[HSE06 on r2SCAN geometries] amorphous indium zinc oxide with an atomic In:Zn ratio of 5:1, In atom (neighbours O at 2.07, 2.11, 2.12, 2.12 and 2.17 Å; nearest metal In at 3.17 Å; 1.98 Å from the defect) at an O vacancy (charge +2; the missing O was bonded to 4 In; nearest metals In at 2.0 Å, In at 2.5 Å, In at 2.9 Å, In at 3.0 Å and Zn at 3.2 Å) (remark: such values missed their lab check, which had only other elements; a learned potential made the glass; includes a lasting rearrangement of the glass): quadrupole coupling C_Q of ¹¹⁵In = 216 MHz, field-gradient asymmetry η = 0.45
[LAK on r2SCAN geometries] amorphous indium gallium oxide with an atomic In:Ga ratio of 2:1, In atom (bonded to 6 O; 2.51 Å from the defect) at interstitial H (charge +1; as a hydroxyl; nearest metals In at 2.5 Å, In at 2.5 Å, In at 2.6 Å, In at 2.9 Å and Ga at 3.0 Å) (remark: such values missed their lab check, which had only other elements; a learned potential made the glass): quadrupole coupling C_Q of ¹¹⁵In = -73 MHz